Calculated properties

formula & system & theory & remark & result \\
\hline
2H-MoS$_2$ (P63/mmc) doped on the Mo site to Ta/(Ta + Mo) = 12.5% (2.3×10²¹ cm⁻³) & bulk layered host at its undoped r2SCAN+rVV10 lattice constants, regularly spaced neutral dopants, without spin-orbit effects & HSE06 on r2SCAN+rVV10 geometries & not checked against measurements; the band is ill-defined at some k-points & Fermi-surface band velocity as a fraction of the undoped band's, corrected for folding by the dopant superlattice 1.07; Fermi-surface spectral weight of the unfolded band 80 %; site-projected band weight on Ta (Fermi surface) 3.4 %; projection of the pristine host band onto the atom the dopant replaces, at the Fermi surface 7.7 % \\
4H-SiC (P63mc) with As on 2.08% of the Si sites (1.0×10²¹ cm⁻³) & periodic array of neutral dopants, site beside 4 C (quasi-cubic), at the undoped r2SCAN lattice, site symmetry 3m, no spin-orbit coupling & HSE06 on r2SCAN geometries & not checked against measurements; another form is close in energy, and other methods may prefer it & Fermi-surface band velocity as a fraction of the undoped band's, corrected for folding by the dopant superlattice 0.98; Fermi-surface spectral weight of the unfolded band 96 %; site-projected band weight on As (Fermi surface) 6.2 %; projection of the pristine host band onto the atom the dopant replaces, at the Fermi surface 1.3 % \\
InGaZnO4 (R3m) with W on 11.1% of the Zn sites (1.4×10²¹ cm⁻³) & crystal with Ga and Zn in separate layers, periodic array of neutral dopants, at the undoped r2SCAN lattice, site symmetry m, no spin-orbit coupling & TASK on r2SCAN geometries & not checked against measurements & Fermi-surface band velocity as a fraction of the undoped band's, corrected for folding by the dopant superlattice 1; Fermi-surface spectral weight of the unfolded band 94 %; site-projected band weight on W (Fermi surface) 2.5 %; projection of the pristine host band onto the atom the dopant replaces, at the Fermi surface 1.1 % \\
c-Ge (Fd-3m) at a substitutional Sn doping level of 8.1×10²⁰ cm⁻³ (atomic fraction 1.85%) & neutral dopants on a regular lattice, r2SCAN cell of the dopant-free crystal, SOC off, L valley used for the CBM & TASK on r2SCAN geometries & not checked against measurements & conduction-band velocity normalised to the undoped value, after correction for supercell folding, at the energy to which one electron per dopant would fill the band 1; spectral weight of the unfolded conduction band at the level corresponding to one electron per dopant 98 %; fraction of conduction-band weight on tin at the level one electron per dopant would fill to 1.3 %; fraction of the conduction band on the replaced host atom prior to doping, at the filling level for one electron per dopant 1.9 % \\
Si3Ge (P-4m2) with As on 2.08% of the Si sites (7.5×10²⁰ cm⁻³) & ordered alloy, periodic array of neutral dopants, site beside 2 Si and 2 Ge, at the undoped r2SCAN lattice, site symmetry mm2, no spin-orbit coupling & TASK on r2SCAN geometries & not checked against measurements; another form is close in energy, and other methods may prefer it & Fermi-surface band velocity as a fraction of the undoped band's, corrected for folding by the dopant superlattice 0.98; Fermi-surface spectral weight of the unfolded band 90 %; site-projected band weight on As (Fermi surface) 5.4 %; projection of the pristine host band onto the atom the dopant replaces, at the Fermi surface 1.5 % \\
As-site-doped InAs (F-43m) with 6.6×10²⁰ Se atoms per cm³ (3.7% of that sublattice) & neutral dopant repeated periodically, cell clamped at the dopant-free r2SCAN+rVV10 lattice, SO coupling ignored & LAK on r2SCAN geometries & not checked against measurements & Fermi-surface band velocity as a fraction of the undoped band's, corrected for folding by the dopant superlattice 0.98; Fermi-surface spectral weight of the unfolded band 93 %; site-projected band weight on Se (Fermi surface) 2.5 %; projection of the pristine host band onto the atom the dopant replaces, at the Fermi surface 1.4 % \\
Sb-doped 3C-SiC (F-43m, 7.6×10²⁰ cm⁻³, 1.56% of C sites substituted) & periodic neutral impurities, r2SCAN lattice of the undoped host, spin-orbit coupling neglected & HSE06 on r2SCAN geometries & not checked against measurements & Fermi-surface band velocity as a fraction of the undoped band's, corrected for folding by the dopant superlattice 1.02; Fermi-surface spectral weight of the unfolded band 85 %; site-projected band weight on Sb (Fermi surface) 3.5 %; projection of the pristine host band onto the atom the dopant replaces, at the Fermi surface 0.4 % \\
3C-SiC (space group F-43m) doped with 1.8×10²¹ cm⁻³ Bi occupying 3.7% of the Si sites & periodic neutral impurities, r2SCAN lattice of the undoped host, spin-orbit coupling neglected & HSE06 on r2SCAN geometries & not checked against measurements & Fermi-surface band velocity as a fraction of the undoped band's, corrected for folding by the dopant superlattice 0.99; Fermi-surface spectral weight of the unfolded band 96 %; site-projected band weight on Bi (Fermi surface) 6.2 %; projection of the pristine host band onto the atom the dopant replaces, at the Fermi surface 2.5 % \\
P-4m2 phase of Si$_3$Ge with carbon substituted for 2.08% of its germanium atoms (2.5×10²⁰ dopants per cm³) & chemically ordered alloy, periodic neutral impurities, r2SCAN lattice of the undoped host, spin-orbit coupling neglected & LAK on r2SCAN geometries & not checked against measurements & conduction-band velocity normalised to the undoped value, after correction for supercell folding, at the energy to which one electron per dopant would fill the band 0.98; spectral weight of the unfolded conduction band at the level corresponding to one electron per dopant 97 %; fraction of conduction-band weight on carbon at the level one electron per dopant would fill to 0.9 %; fraction of the conduction band on the replaced host atom prior to doping, at the filling level for one electron per dopant 0.9 % \\
R3m phase of InGaZnO$_4$ with tin impurities occupying 4% of the gallium lattice sites (4.9×10²⁰ per cm³) & host crystal with unmixed Ga and Zn layers at its undoped r2SCAN lattice constants, regularly spaced neutral dopants, without spin-orbit effects & DFT (r2SCAN) & not checked against measurements & Fermi-surface band velocity as a fraction of the undoped band's, corrected for folding by the dopant superlattice 1; Fermi-surface spectral weight of the unfolded band 95 %; site-projected band weight on Sn (Fermi surface) 3.1 %; projection of the pristine host band onto the atom the dopant replaces, at the Fermi surface 0.6 % \\
Ge (Fd-3m) with Bi on 1.56% of the Ge sites (6.8×10²⁰ cm⁻³) & periodic array of neutral dopants, at the undoped r2SCAN lattice, no spin-orbit coupling, conduction band edge taken at L & DFT (r2SCAN) & not checked against measurements & Fermi-surface band velocity as a fraction of the undoped band's, corrected for folding by the dopant superlattice 0.98; Fermi-surface spectral weight of the unfolded band 91 %; site-projected band weight on Bi (Fermi surface) 6.3 %; projection of the pristine host band onto the atom the dopant replaces, at the Fermi surface 1.6 % \\
monoclinic β-Ga$_2$O$_3$ (C2/m) with 2.5% of the Ga atoms replaced by Al (9.5×10²⁰ cm⁻³) & ordered neutral dopants, site CN = 6 (O neighbors), undoped-host lattice (r2SCAN), site sym. m, w/o SOC & TASK on r2SCAN geometries & not checked against measurements; another form is close in energy, and other methods may prefer it & conduction-band velocity normalised to the undoped value, after correction for supercell folding, at the energy to which one electron per dopant would fill the band 0.99; spectral weight of the unfolded conduction band at the level corresponding to one electron per dopant 99 %; fraction of conduction-band weight on aluminum at the level one electron per dopant would fill to 0.3 %; fraction of the conduction band on the replaced host atom prior to doping, at the filling level for one electron per dopant 1.3 % \\
Ga-doped 3C-SiC (F-43m, 4.5×10²⁰ cm⁻³, 0.926% of Si sites substituted) & periodic neutral impurities, r2SCAN lattice of the undoped host, spin-orbit coupling neglected & DFT (r2SCAN) & not checked against measurements & Fermi-surface band velocity as a fraction of the undoped band's, corrected for folding by the dopant superlattice 0.91; Fermi-surface spectral weight of the unfolded band 71 %; site-projected band weight on Ga (Fermi surface) 3.8 %; projection of the pristine host band onto the atom the dopant replaces, at the Fermi surface 0.3 % \\
2H-MoSe$_2$ (P63/mmc) with a substitutional Nb_Mo density of 3.2×10²⁰ cm⁻³ (2% of the Mo sublattice) & bulk layered host at its undoped r2SCAN+rVV10 lattice constants, regularly spaced neutral dopants, without spin-orbit effects & LAK on r2SCAN+rVV10 geometries & not checked against measurements & Fermi-surface band velocity as a fraction of the undoped band's, corrected for folding by the dopant superlattice 0.97; Fermi-surface spectral weight of the unfolded band 83 %; site-projected band weight on Nb (Fermi surface) 4.1 %; projection of the pristine host band onto the atom the dopant replaces, at the Fermi surface 1.4 % \\
In-site-doped InAs (F-43m) with 5.6×10²⁰ Tl atoms per cm³ (3.12% of that sublattice) & neutral dopant repeated periodically, cell clamped at the dopant-free r2SCAN+rVV10 lattice, SO coupling ignored & TASK on r2SCAN geometries & not checked against measurements & conduction-band velocity normalised to the undoped value, after correction for supercell folding, at the energy to which one electron per dopant would fill the band 0.97; spectral weight of the unfolded conduction band at the level corresponding to one electron per dopant 85 %; fraction of conduction-band weight on thallium at the level one electron per dopant would fill to 8.3 %; fraction of the conduction band on the replaced host atom prior to doping, at the filling level for one electron per dopant 1.8 % \\
heavily Si-doped GaN (P6₃mc) at a doping level of 6.1×10²⁰ cm⁻³ (1.39% of Ga replaced) & periodic neutral impurities, r2SCAN lattice of the undoped host, spin-orbit coupling neglected & TASK on r2SCAN geometries & not checked against measurements & Fermi-surface band velocity as a fraction of the undoped band's, corrected for folding by the dopant superlattice 1; Fermi-surface spectral weight of the unfolded band 99 %; site-projected band weight on Si (Fermi surface) 0.3 %; projection of the pristine host band onto the atom the dopant replaces, at the Fermi surface 0.5 % \\